| formula | symmetry | theory | result |
|---|---|---|---|
| tetragonal intermetallic HfNb2Al2 | P4/mbm | r2SCAN | main component V_zz of the EFG tensor at Hf 3.80 ×10²¹ V/m²; Hf-site field-gradient asymmetry parameter 0.00; absolute value of the nuclear quadrupole coupling constant of hafnium 310 MHz; highest nuclear quadrupole resonance frequency of hafnium 66.4 MHz; main component V_zz of the EFG tensor at Nb -6.75 ×10²¹ V/m²; Nb-site field-gradient asymmetry parameter 0.25 |
| Cs2TiBr6 | Fm-3m | r2SCAN+rVV10 | VB1–VB2 splitting 0.00 eV |